Calculated properties

[transition-state theory on CCSD(T)//PBE0-D3(BJ)] the gas-phase reaction BiH2(NEt2) → BiH2(NHEt) + C2H4 (remark: not checked against measurements): decadic logarithm of k∞ in s⁻¹ at a temperature of 200 °C = -13.5, decadic logarithm of k∞ in s⁻¹ at a temperature of 300 °C = -8.8, decadic logarithm of k∞ in s⁻¹ at a temperature of 400 °C = -5.4
[r2SCAN+rVV10] AlN(0001), with NH2 on three in four of the top Al atoms and NH3 on the rest, etch step *Al + *NH2 + HI(g) → *Al-I + NH3(g) (HI turning NH2 into NH3), 1.00 nm² cell (remark: not checked against measurements; a higher saddle may lie on the way; the polar slab has an unscreened field; the saddle covers only a later part of the step; the saddle covers only part of the step; the saddle may be that of another motion): reverse barrier from the adsorbed products = 0.25 eV